According to r²SCAN, interstitial-type H defect near the boundary of non-crystalline Al2O3 on non-crystalline In3GaZn2O8 (depth 3.2 Å in a-Al2O3 from interface 1, 1 O bonds at charge +1, 2 Al + 1 Zn bonds at charge -1, Fermi level at the a-In3GaZn2O8 valence-band maximum, referenced to H2 molecules) (remark: one site in one model; its depth differs with its charge; not checked against measurements) has a formation energy (charge -1) of 3.96 eV. At the r²SCAN level, an O vacancy holding one H in amorphous In-Zn oxide (In:Zn = 2:1) (mean over sites, Fermi level at the conduction band minimum, against ½O2 and ½H2) (remark: a learned potential made the glass; not checked against measurements; some of its traps are shallow in r2SCAN, and may ionise in a larger cell) shows a formation energy (charge -1) of 4.96 eV. According to rev-vdW-DF2, cyclo[C(CH2CH3)CH2CH2CH2CH2CH2](ads) on Ru(10-11) (remark: this method missed its lab check) has a formation energy (against CH4(g) and H2(g)) of 4.73 eV. According to HISS, a water molecule taken up intact or as two OH groups by an amorphous oxide of indium, gallium and zinc in the atomic ratio 10:1:1 (at a site beside a void where it rests at charge 0 as two hydroxyls, with O bonded to In at 2.12 Å, In at 2.29 Å, In at 2.30 Å, and O bonded to In at 2.09 Å, In at 2.14 Å, Fermi level at the conduction band minimum, against water vapour) (remark: a learned potential made the glass; not checked against measurements, and a related check on crystals missed; without dispersion; one site in one model) has a formation energy (charge 0) of -1.13 eV. At the HISS level, one N atom replacing one O atom in a-InGaZnO4 (Fermi level at the conduction band edge, reference states ½N2 and ½O2, oxygen site with original nearest neighbors Ga (1.92 Å) and Zn (1.94, 1.99, 2.06 Å)) (remark: a learned potential made the glass; not checked against measurements, and a related check on crystals missed; a single hole may be bound too weakly; one site in one model) shows a formation energy (charge 0) of 5.17 eV. At the DD-PBE0 level, a water molecule taken up intact or as two OH groups by an amorphous oxide of indium, gallium and zinc in the atomic ratio 4:1:1 (at a site beside a void where it rests at charge 0 as two hydroxyls, with O bonded to In at 2.17 Å, In at 2.22 Å, In at 2.26 Å, and O bonded to In at 2.24 Å, In at 2.24 Å, Fermi level at the conduction band minimum, against water vapour) (remark: a learned potential made the glass; not checked against measurements, and a related check on crystals missed; without dispersion; one site in one model; includes a lasting rearrangement of the glass) shows a formation energy (charge 0) of -1.17 eV. According to r²SCAN, interstitial O in amorphous In-Ga-Zn oxide (In:Ga:Zn = 3:2:1) (at a site where it rests at charge 0 as a peroxide ion, with O bonded to In at 2.10 Å, In at 2.12 Å, and O bonded to Zn at 2.18 Å, In at 2.21 Å, Fermi level at the conduction band minimum, against ½O2) (remark: a learned potential made the glass; not checked against measurements, and a related check on crystals missed; one site in one model) has a formation energy (charge 0) of 0.75 eV and a formation energy (charge -2) of -0.78 eV. According to r²SCAN+rVV10//rev-vdW-DF2, CCH2CH2CCCH2CHC* on Ir(111) (remark: the same calculation in rev-vdW-DF2 missed its lab check) has a formation energy (against CH4(g) and H2(g)) of 6.78 eV.